Computed values

When V substituting for Ti (next to 12 Co, 2 Ta and 2 Ti) in Ti2TaMoCo8 (Pmm2) (1 in 4) is calculated with r²SCAN+rVV10 (remark: doubtful), the density of states within about 0.4 eV of the Fermi level is 1.025 states/eV per atom, the spin polarisation near the Fermi level is -17.19 %, the net spin moment of the cell is 25.77 μB and the largest spin moment on one atom is 1.643 μB.

When neutral interstitial bismuth in BiSnCuCo (No. 156) (36-atom host supercell) is calculated with GGA-PBEsol, the density of states within about 0.4 eV of the Fermi level is 0.596 states/eV per atom.

We ran r²SCAN+SOC on a neutral platinum antisite on the palladium site (site 1 of 3) in Pd5Pt3 (No. 166) (32-atom host supercell) and found that its density of states within about 0.4 eV of the Fermi level is 1.474 states/eV per atom.

When Rh8ZrSb2 (No. 71) is calculated with r²SCAN+SOC, the density of states within about 0.4 eV of the Fermi level is 0.752 states/eV per atom.

We ran mBEEF on RuTa11 (No. 12) and found that its density of states within about 0.4 eV of the Fermi level is 1.058 states/eV per atom.

When Si substituting for Ge in Ca5GaGe2 (I4/mcm) (1 in 8) is calculated with GGA-PBEsol, the density of states within about 0.4 eV of the Fermi level is 0.647 states/eV per atom.

When Zn2SbNi3O8 (R-3m) is calculated with OFR2 (remark: not the ground state), the density of states within about 0.4 eV of the Fermi level is 0.206 states/eV per atom, the spin polarisation near the Fermi level is 95.85 % and the largest spin moment on one atom is 1.339 μB.

When MgHf2In3 (Cmmm) is calculated with GGA-PBEsol, the density of states within about 0.4 eV of the Fermi level is 0.380 states/eV per atom.

When MoPd7Rh (Fmm2) is calculated with HSE, the density of states within about 0.4 eV of the Fermi level is 0.667 states/eV per atom.

When a neutral vacant platinum site (site 1 of 4) in Pt8LaSr3 (No. 8) (36-atom host supercell) is calculated with GGA-PBEsol, the density of states within about 0.4 eV of the Fermi level is 0.576 states/eV per atom.

When P substituting for N in Hf2InN (R-3m) (1 in 7) is calculated with GGA-PBEsol, the density of states within about 0.4 eV of the Fermi level is 0.378 states/eV per atom.

We ran DFT-LDA on Zn4Au11Pt (No. 160) (remark: doubtful) and found that its density of states within about 0.4 eV of the Fermi level is 0.349 states/eV per atom.